DFT results

At the PBE level, Ga1 In1 N2 in No. 156 (at 8 gigapascals) (remark: without LO-TO splitting) shows a highest-frequency Γ mode without LO–TO splitting of 668 cm-1.
At the LDA level, Ba1 O6 Sr1 Zr2 in No. 25 (-1.5% uniaxial deformation along [001]) shows an electron effective mass m* of 0.50 m₀.
According to r2SCAN, orthorhombic ZnSiN2 in Pna21 (+1.5% uniaxial strain along [100], other dimensions held) has an avg. NN distance rNN of 1.820 Å, a minimum distance from N to its nearest neighbors of 1.740 Å and a distance from N to its farthest first-shell neighbor of 1.761 Å.
At the GFN1-xTB (tight binding) level, AgCuHgI4 in P222 (+2% biaxial strain in the (001) plane, other dimensions held) shows an elastic strain energy of 3.771 meV atom⁻¹ and an average in-plane normal stress (+ tensile, − compressive) of 0.798 GPa.
At the MACE-MPA-0 (machine-learned potential) level, PdIn3 in Immm shows an enthalpy of formation of -0.25 eV atom⁻¹.
According to PBE+D2, CaCl2-type VO2 (remark: doubtful: it includes the strain energy of another functional's geometry) has an enthalpy of formation of -2.43 eV atom⁻¹. As measured, VO2 (P21/c) has a formation enthalpy of -715.5 kJ/mol (298 K).
At the rSCAN level, C1 N1 Ta1 V1 in No. 25 (-0.75% uniaxial deformation along [100]) shows a DOS near EF (about ±0.2 eV) of 0.639 states/eV per atom.
At the LDA level, Mo2 Se1 Te7 Ti2 in No. 156 (in the unit cell of W2Mo2SeTe7) shows a DOS near EF (about ±0.4 eV) of 0.559 states/eV per atom.